Calculated properties

V_O with added H near the a-SiO2/a-InGaZnO4 interface (model 2), distance from interface 1 into the amorphous SiO2: 1.7 Å; HSE (remark: one site in one model; the passivant doesn't stay bonded at the defect; includes a wider rearrangement of the stack; an unsure charge correction; its depth differs with its charge; this method missed its lab check); trap energy ET − EV for the +3/-1 transition, with respect to the a-InGaZnO4 valence band: 2.54 eV
O vacancy whose neighbors include 2 N in place of 2 O, near the interface of a-Al2O3 on a-InGaZnO4, distance from interface 2 into the amorphous InGaZnO4: 0.7 Å; HISS (remark: one site in one model; a metastable level in HSE06; the defect moves or rebonds away from this site; includes a wider rearrangement of the stack; the same calculation in HSE06 missed its lab check); trap energy ET − EV for the +2/+1 transition, with respect to the a-InGaZnO4 valence band: 2.16 eV; trap energy ET − EV for the +1/0 transition, with respect to the a-InGaZnO4 valence band: 2.55 eV
an O vacancy near the interface of amorphous HfO2 on amorphous InGaZnO4, 4.1 Å into the amorphous InGaZnO4 from interface 2, at a site bonded to 1 Ga + 3 In; r²SCAN (remark: one site in one model; one charge is only metastable; the glass itself may hold the carrier; the same calculation in HSE06 missed its lab check); trap energy ET − EV for the +1/0 transition, with respect to the a-InGaZnO4 valence band: 1.66 eV